Calculated properties

| Crystal | Space group | System | Functional | Remark | Result |
|---|---|---|---|---|---|
| BN (boron nitride) | F4̄3m, no. 216 | H_N defect, in the q = +2 charge state | HSE06 | from a small supercell, whose images affect the defect strongly | d(H–B) to the closest B atom 1.49 Å; interatomic distance r between H and its 2nd–4th closest B atoms 1.87 Å |
| RuCp2 adsorbed on Al-terminated RuAl(100) | - | - | RPBE//rev-vdW-DF2 | the same calculation in rev-vdW-DF2 missed its lab check | E_ad (negative = bound) 0.15 eV; ΔE_f (vs. Ru(s), CH₄(g), H₂(g)) 13.14 eV |
| a-In–Ga–Zn–O with cation ratio In:Ga:Zn = 1:2:1 | - | In atom (bonded to 5 O at 2.06 to 2.53 Å), quenched structure 2, no defects | r2SCAN with semicore states | such values missed their lab check, which had only other elements; a learned potential made the glass | C_Q(¹¹⁵In) -231 MHz |
| P21/c ZrO₂ with 6.25% of the cations replaced by Ba and 6.25% by Mo | - | fully relaxed Zr₂₈Ba₂Mo₂O₆₄ supercell, one special quasi-random structure | HSE06 | not checked against measurements; the monoclinic phase is strongly distorted | computed energy band gap (counting any defect levels) 3.61 eV |
| wurtzite zinc oxide | - | (Vac_Zn + Hᵢ) complex, most stable geometry for each charge state | HSE06 | not checked against measurements | algebraically smallest eigenvalue of P_ij, the elastic dipole tensor, in the -1 charge state with E_F at the valence-band edge (positive if the crystal expands) -0.9 eV; intermediate principal value of the force dipole tensor (elastic dipole, positive for dilation of the crystal) in the -1 charge state, E_F at the valence band top 0.2 eV; most positive principal value of the elastic dipole tensor for charge state -1, Fermi level pinned at the VBM (positive for an expansive defect) 0.9 eV |
| scission of SiCl₂F* into SiClF* and Cl* on the (011) face of IrSi terminated by Si (axes b < a < c) | - | - | rev-vdW-DF2 | not checked against measurements | energy of reaction with all species adsorbed separately -0.60 eV |
| an adlayer of vtms on Cu(111) | - | 0.9 nm² cell, vtms: vinyltrimethylsilane, SiC5H12 | optB88-vdW//rev-vdW-DF2 | not checked against measurements | average E_ads at 1.1 adsorbates/nm², negative for exothermic adsorption -0.67 eV; average E_ads at 2.2 adsorbates/nm², negative for exothermic adsorption -0.72 eV |
| clean strained Si(001)-(2×1), ε_∥ = +3.0% | - | reaction Al (adatom) + Si (top layer) → Al (top layer) + Si (adatom) (an adatom's exchange into the top layer), 2.51 nm² supercell | transition-state theory on rev-vdW-DF2//r2SCAN+rVV10 | not checked against measurements; a bare dimer is flat rather than buckled in some state; its electronic state is in doubt; on this stretched face a flat dimer may be lower | log10[k(400 °C)/s⁻¹] 6.7; log10[k(600 °C)/s⁻¹] 8.1; log10[k(800 °C)/s⁻¹] 9.0; log10[k(1000 °C)/s⁻¹] 9.6 |